Crystal	Case	Functional	Remark	Result
OH-covered amorphous SiO2 (4.1 nm⁻²)	etch step (*O)2SiF(OH) + H2O(g) → (*O)SiF(OH)2 + *OH (H2O breaking the Si-O back bond), at a site where one Si atom starts bonded to F at 1.59, O at 1.59, O at 1.61, O at 1.63 Å, 1.45 nm² cell	rev-vdW-DF2//r2SCAN+rVV10	not checked against measurements; one patch of a glass that a learned potential made; one site of one small amorphous model; the reference surface relaxed to a lower form; the surface is metastable, as it has a lower form	adsorption energy before reaction (negative if bound) -0.73 eV; reaction energy (from the separated reactants to the product) -0.06 eV; reaction energy (from the separated reactants to the product, at the best site found) -0.54 eV
Si(001)-(2×1):Cl at an in-plane strain of −1.5%	reaction SiCl2(g) + Cl* → SiCl3* (insertion in a surface bond) at a surface Si atom, 2.29 nm² cell	r2SCAN+rVV10	not checked against measurements	adsorption energy before reaction (negative if bound) -0.28 eV; reaction energy (from the separated reactants to the product) -1.56 eV